Simulation summary

monoclinic Br4GeK2 in C2/m, No. 12 (+1% biaxial strain in the (001) plane) was studied in r2SCAN meta-GGA, where its lowest zone-centre optic mode frequency (negative when imaginary) equals -77.02 cm⁻¹, its ⟨ε∞⟩ equals 3.689 and its isotropically averaged refractive index n(λ → ∞) equals 1.921.
tetragonal AsMg4P2Rb in P4/mmm, No. 123 was studied in PET-OMat-S+D3(BJ) (machine-learned potential), where its lowest zone-centre optic mode frequency (negative when imaginary) equals 47.96 cm⁻¹.
Within r2SCAN meta-GGA, chalcopyrite CuInTe2 (+1.8% shear strain between [110] and [001]) is found to have a lowest zone-centre optic mode frequency (negative when imaginary) of 51.28 cm⁻¹.
tetragonal CdI4Li2 in P-42m, No. 111 (+2.4% biaxial strain in the (001) plane, other dimensions held) was studied in DFT (PBEsol), where its lowest zone-centre optic mode frequency (negative when imaginary) equals 36.23 cm⁻¹, its ⟨ε∞⟩ equals 3.716, its isotropically averaged refractive index n(λ → ∞) equals 1.928 and its birefringence Δn (ne − no) equals 0.005.
tetragonal B2NP in P-4m2, No. 115 (at 6 GPa) was studied in r2SCAN meta-GGA, where its lowest zone-centre optic mode frequency (negative when imaginary) equals 427.3 cm⁻¹, its average lattice thermal conductivity at 300 K equals 130.8 W/(m·K), its lattice thermal conductivity perpendicular to the c axis at 300 K equals 130.9 W/(m·K), its c-axis lattice thermal conductivity at 300 K equals 130.4 W/(m·K) and its directionally averaged lattice thermal conductivity at 300 K without isotope scattering equals 139.9 W/(m·K).
tetragonal AgCuGeS4Zn in I-4, No. 82 (+2.25% shear strain between [110] and [001]) was studied in HSE06 hybrid DFT, where its lowest zone-centre optic mode frequency (negative when imaginary) equals 61.28 cm⁻¹.
tetragonal AlHf4N4 in I4/m, No. 87 (at 4 GPa) was studied in DFT (PBEsol), where its lowest zone-centre optic mode frequency (negative when imaginary) equals 132.7 cm⁻¹.
Within rVV10, triclinic Nb4SSe5Te2 in P1, No. 1 is found to have a lowest zone-centre optic mode frequency (negative when imaginary) of 69.15 cm⁻¹.
cubic In4LaY in F-43m, No. 216 was studied in DFT (PBEsol), where its lowest zone-centre optic mode frequency (negative when imaginary) equals 36.78 cm⁻¹, its e-ph coupling constant equals 0.441 and its electronic mean free path ℓ at 300 K equals 5.681 nm.
Within HSE06 hybrid DFT, V3Cr in P4/mmm is found to have a lowest zone-centre optic mode frequency (negative when imaginary) of 90.34 cm⁻¹.
Within DFT (PBEsol), orthorhombic AsGa4Sb3 in Pmm2, No. 25 is found to have a lowest zone-centre optic mode frequency (negative when imaginary) of 50.00 cm⁻¹.
epsilon-NTi2 was studied in HSE06 hybrid DFT, where its lowest zone-centre optic mode frequency (negative when imaginary) equals 72.26 cm⁻¹.
Within HSE06 hybrid DFT, rhombohedral Sc2SeSn in R-3m, No. 166 (on the lattice of Sc2GeSe) is found to have a lowest zone-centre optic mode frequency (negative when imaginary) of 154.3 cm⁻¹.
orthorhombic Br3CsPb (+2.4% uniaxial strain along [100]) was studied in DFT (PBEsol), where its lowest zone-centre optic mode frequency (negative when imaginary) equals 18.29 cm⁻¹, its ⟨ε∞⟩ equals 4.047 and its isotropically averaged refractive index n(λ → ∞) equals 2.012.
Within DFT (PBEsol), CdCN2 in R-3m (+3% shear strain between [0001] and [11-20]) is found to have a lowest zone-centre optic mode frequency (negative when imaginary) of 185.1 cm⁻¹.
Within PET-OMat-S (machine-learned potential), tetragonal Hf2N4TiZr in P4mm, No. 99 is found to have a lowest zone-centre optic mode frequency (negative when imaginary) of 108.6 cm⁻¹.
tetragonal GeSiTa2Y2 in P4mm, No. 99 was studied in PET-OMat-S (machine-learned potential), where its lowest zone-centre optic mode frequency (negative when imaginary) equals 108.7 cm⁻¹.
rhombohedral ErNaSe2 in R-3m, No. 166 was studied in PET-OMat-S (machine-learned potential), where its lowest zone-centre optic mode frequency (negative when imaginary) equals 100.3 cm⁻¹.
trigonal InNi2PdSb in P3m1, No. 156 (at 2.5 GPa) was studied in r2SCAN meta-GGA, where its lowest zone-centre optic mode frequency (negative when imaginary) equals 89.57 cm⁻¹.
Within HSE06 hybrid DFT, infinite-layer CuO2Sr (+6.75% shear strain between [110] and [001]) is found to have a lowest zone-centre optic mode frequency (negative when imaginary) of 132.2 cm⁻¹.
trigonal Be7MgS5Se3 in P3m1, No. 156 was studied in PET-OMat-S+D3(BJ) (machine-learned potential), where its lowest zone-centre optic mode frequency (negative when imaginary) equals 39.74 cm⁻¹.
Within DFT (PBEsol), SrRuIrO6 in P312 is found to have a lowest zone-centre optic mode frequency (negative when imaginary) of 109.5 cm⁻¹.
hexagonal MgMoN2 in P6_3/mmc, No. 194 (-1% uniaxial strain along [0001]) was studied in AM05, where its lowest zone-centre optic mode frequency (negative when imaginary) equals 126.2 cm⁻¹, its ⟨ε∞⟩ equals 11.47 and its isotropically averaged refractive index n(λ → ∞) equals 3.386.
tetragonal Si9Sn in I-4, No. 82 was studied in DFT (PBEsol), where its lowest zone-centre optic mode frequency (negative when imaginary) equals 120.1 cm⁻¹.